Calculated properties

crystal & system & functional & remark & result \\
\hline
molybdenum thermal ALD on the Mo(110) surface by alternating MoBr$_4$ and (CH$_3$)$_3$CNH$_2$ pulses & doses: 10 Pa for 2 s then 100 Pa for 10 s, with 5 s purges & a mean-field microkinetic model on rev-vdW-DF2 (worse than guessing on published processes) & this model missed its lab check; no growth of Mo, with solid MoBr2 favoured; that may be false, as this functional puts deposition too far uphill & net areal density of Mo atoms added per cycle at 100 °C 0.00 atoms/nm² \\
thermal ALD of Mo3Si on Si-terminated Mo3Si(110) from Mo((CH3)3CN)2(N(CH3)2)2, then SiH4 & doses: 10 Pa for 2 s then 100 Pa for 10 s, with 5 s purges & a mean-field microkinetic model on rev-vdW-DF2 (worse than guessing on published processes) & this model missed its lab check; growth from the precursor alone may be false; the model has no sink for the precursor's carbon, so any that stays limits growth; saturation is unsure, as dense layers rebuild the surface; unlimited, CVD-like growth from an endless supply of gas, off the film's composition, with solid C favoured; the precursor alone deposits more if its residues can form a compound & net areal density of Mo atoms added per cycle at 400 °C 99 atoms/nm²; net areal density of Si atoms added per cycle at 400 °C 200 atoms/nm² \\
three-pulse thermal ALD process for MoSi$_2$ with MoBr$_4$ first, Si$_2$Cl$_6$ second and H$_2$ third on Si-terminated tetragonal MoSi$_2$(112) & doses: 10 Pa for 2 s then 100 Pa for 10 s then 100 Pa for 10 s, with 5 s purges & a mean-field microkinetic model on r²SCAN+rVV10//rev-vdW-DF2 (worse than guessing on published processes) & this model missed its lab check; growth from the precursor alone may be false; no growth of MoSi2; that may be false, as this functional puts deposition too far uphill & net areal density of Mo atoms added per cycle at 100 °C 0.00 atoms/nm²; net areal density of Si atoms added per cycle at 100 °C 0.00 atoms/nm²; net areal density of Mo atoms added per cycle at 200 °C 0.00 atoms/nm²; net areal density of Si atoms added per cycle at 200 °C 0.00 atoms/nm² \\